Simulation summary

At the hybrid DFT (HSE06) level, a (100) slab of AuAgRb₂H₆ (space group I4/mmm, No. 139) (8.7 Å thick film) shows a calculated VBM–CBM gap of 3.51 eV.

At the PBEsol+D3 level, substitutional Se on the S site (next to 3 Hg and 1 Zn) in Zn₃HgS₃Te (space group P3m1, No. 156) (site fraction 1/12) (remark: doubtful: it includes the strain energy of another functional's geometry) shows a substitutional energy of 0.38 eV.

According to DFT (PBEsol), Ti₄Si₂CdSb₅ (space group Amm2, No. 38) (middle impurity pair) has a density of states N(E) averaged over approximately EF ± 0.4 eV of 0.577 states/eV per atom and a pair binding energy (negative = bound) of 0.249 eV.

At the DFT (r2SCAN) level, Cs₂GeCl₅Br (space group I4mm, No. 107) (remark: doubtful) shows a harmonic average of the effective mass of holes over crystal directions of 1.570 mₑ.